Formula	Symmetry	Method	Distance to the next valence band [eV]
rubidium aluminum arsenide (Rb6AlAs3)	P21/m	r²SCAN+rVV10	0.14
lithium thallium lead chloride (LiTlPb2Cl6)	R3	r²SCAN+rVV10	0.37
cadmium zinc oxide (CdZn2O3)	Cc	r2SCAN	0.00
Ag5SbO5	C2/m	r2SCAN	0.00
strontium cyanate (SrC2O2N2)	R3c	r2SCAN	0.00
dinitrogen tetroxide (N2O4)	P-1	r²SCAN+rVV10	1.19
lanthanum erbium sulfide (LaEr3S6)	P21/m	r2SCAN	0.35
MgGa2O4	R3m	r2SCAN	0.02
Na5CuO4	P4/nmm	r2SCAN	0.38
C3H2K2O5	P21/c	r²SCAN+rVV10	0.00
lithium cerium copper sulfide (Li2CeCu2S4)	C2/m	r2SCAN	0.22
lithium lanthanum selenide (Li3LaSe3)	R-3	r2SCAN	0.00
cesium barium niobium oxide (CsBaNbO4)	P21/m	r²SCAN+rVV10	0.00
Sr3B2N4	Pm-3m	r2SCAN	0.00
cesium actinium platinum oxide (CsAcPtO3)	C2/m	r2SCAN	0.35
ordered Mg0.75Hg0.25Se	Pmn21	r²SCAN+rVV10	0.00